{"formula": "oxygen vacancy in amorphous indium–tungsten oxide (In:W atomic ratio 5:1)", "case": "average over sites", "xc": "DD-PBE0", "remark": "a learned potential made the glass; leaves out levels buried in the valence band, so may be too shallow", "position of the filled Kohn-Sham defect state relative to the CBM, q = 0 [eV]": -2.30}
{"formula": "interstitial H in amorphous In-Sn oxide (In:Sn = 9:1)", "case": "mean over sites", "xc": "HSE06 (relaxed in HSE06)", "remark": "a learned potential made the glass; not checked against measurements; leaves out levels buried in the valence band, so may be too shallow; some of its traps are shallow in r2SCAN, and may ionise in a larger cell", "filled Kohn-Sham defect level relative to the conduction band minimum, charge -1, as a hydroxyl beside two trapped electrons [eV]": -0.63}
{"formula": "interstitial H in amorphous In-Si-O with an In/Si atomic ratio of 14/1", "case": "average over sites", "xc": "DD-PBE0", "remark": "a learned potential made the glass; not checked against measurements; leaves out levels buried in the valence band, so may be too shallow; some of its traps are shallow in r2SCAN, and may ionise in a larger cell", "filled Kohn-Sham defect level relative to the conduction band minimum, charge -1, as a hydroxyl beside two trapped electrons [eV]": -1.21}
{"formula": "interstitial H in amorphous In-W-O with an In/W atomic ratio of 14/1", "case": "average over sites", "xc": "HSE06", "remark": "a learned potential made the glass; not checked against measurements; leaves out levels buried in the valence band, so may be too shallow; some of its traps are shallow in r2SCAN, and may ionise in a larger cell", "filled Kohn-Sham defect level relative to the conduction band minimum, charge -1, as a hydroxyl beside two trapped electrons [eV]": -0.58}
{"formula": "an O vacancy in amorphous In-W-Zn oxide (In:W:Zn = 3:1:2)", "case": "mean over 3 sites with 3 In + 1 Zn around the O site", "xc": "HSE06", "remark": "a learned potential made the glass; probably too shallow; leaves out levels buried in the valence band; some of its traps are shallow in r2SCAN, and may ionise in a larger cell", "position of the filled Kohn-Sham defect state relative to the CBM, q = 0 [eV]": -1.25}
{"formula": "interstitial H in amorphous Sn-Zn oxide (Sn:Zn = 1:1)", "case": "mean over sites", "xc": "HSE06 (relaxed in HSE06)", "remark": "a learned potential made the glass; not checked against measurements; leaves out levels buried in the valence band, so may be too shallow; some of its traps are shallow in r2SCAN, and may ionise in a larger cell", "filled Kohn-Sham defect level relative to the conduction band minimum, charge -1, as a hydroxyl beside two trapped electrons [eV]": -1.05}
{"formula": "substitutional H on an O site in amorphous tin zinc oxide (Sn/Zn = 2/1)", "case": "average over sites", "xc": "DD-PBE0", "remark": "a learned potential made the glass; not checked against measurements; leaves out levels buried in the valence band, so may be too shallow; some of its traps are shallow in r2SCAN, and may ionise in a larger cell", "position of the filled Kohn-Sham defect state relative to the CBM, q = -1 [eV]": -1.53}
{"formula": "O vacancy occupied by a single H atom in amorphous Ga-Sn-Zn-O (Ga:Sn:Zn = 1:2:4)", "case": "average over sites", "xc": "r2SCAN", "remark": "a learned potential made the glass; not checked against measurements; leaves out levels buried in the valence band, so may be too shallow; some of its traps are shallow in r2SCAN, and may ionise in a larger cell", "position of the filled Kohn-Sham defect state relative to the CBM, q = -1 [eV]": -0.45}
{"formula": "substitutional H on an O site in amorphous indium tin oxide (In/Sn = 5/1)", "case": "average over sites", "xc": "HSE06", "remark": "a learned potential made the glass; not checked against measurements; leaves out levels buried in the valence band, so may be too shallow; some of its traps are shallow in r2SCAN, and may ionise in a larger cell", "position of the filled Kohn-Sham defect state relative to the CBM, q = -1 [eV]": -0.53}
{"formula": "interstitial H in amorphous In-Sb oxide (In:Sb = 5:1)", "case": "mean over sites", "xc": "HISS", "remark": "a learned potential made the glass; not checked against measurements; leaves out levels buried in the valence band, so may be too shallow; some of its traps are shallow in r2SCAN, and may ionise in a larger cell", "filled Kohn-Sham defect level relative to the conduction band minimum, charge -1, as a hydroxyl beside two trapped electrons [eV]": -1.29}
{"formula": "substitutional H on an O site in amorphous indium magnesium oxide (In/Mg = 5/1)", "case": "average over sites", "xc": "HSE06 (relaxed in HSE06)", "remark": "a learned potential made the glass; not checked against measurements; only 6 of 12 sites gave a value; leaves out levels buried in the valence band, so may be too shallow; some of its traps are shallow in r2SCAN, and may ionise in a larger cell", "position of the filled Kohn-Sham defect state relative to the CBM, q = -1 [eV]": -0.70}